| formula | space group | case | theory | remark | net magnetization [μ_B/atom] | measured |
|---|---|---|---|---|---|---|
| Ba2IrZnO6 | Fm-3m | (001) biaxial strain, ε = +2% | r²SCAN | not the ground state | 0.30 | - |
| AlCo2Ni | P4/mmm | - | r²SCAN | - | 0.78 | - |
| NiZnSi | Imma | cell parameters taken from NiZnGa | SOGGA | - | 0.00 | - |
| Cs2SrMnBr6 | Fm-3m | - | r²SCAN | - | 0.50 | - |
| L21 NbCo2Al | - | (001) biaxial strain, ε = +0.8% | r²SCAN | - | 0.50 | unstrained NbCo2Al (L2_1, Fm-3m): saturation moment per atom 0.338 μB |
| CuCdHgAs2O8 | P1 | - | PBEsol+SOC | - | 0.08 | - |
| CoNi5Al2 | I4/mmm | - | r²SCAN | - | 0.37 | - |
| MnAl2 | P6/mmm | - | r²SCAN | not the ground state | 1.04 | - |
| MoTlOCl4 | C2 | - | optPBE-vdW | - | 0.14 | - |
| CoMn3Ni4 | P4/mmm | - | PBEsol+SOC | not the ground state | 0.97 | - |
| D022 VPd3 | - | applied [100]–[001] shear of +4.5% | HSE | doubtful: the cell isn't fully relaxed | 0.51 | - |
| CaMnSn | P4/nmm | - | optB88-vdW | - | 0.00 | - |